Q: What does r²SCAN+rVV10 give for CuSe (R-3m)?
A: The relative mass taken up as O$_{2}$ in the first step is 5.6 %.